First-principles data

According to ωB97M-V/SMD//B3LYP-D4, the first transition state in the aqueous cleavage of the Zr-N bond of ZrF3-NH2 (a cluster model of the oxidised surface of a nitride of Zr) by H2O2 (keeping its O-O bond) (3 further explicit waters, etchant at 1 mol/L, a path on which the metal first binds the new group; at this point: Zr-O forms) has a Wiberg bond index of the Zr–N bond to the leaving group of 0.33, an IAO net charge q(Zr) of the central atom of 1.84 e, an IAO charge on the leaving N of -0.80 e and a Wiberg bond order (WBO) of the forming zirconium–oxygen bond of 0.09.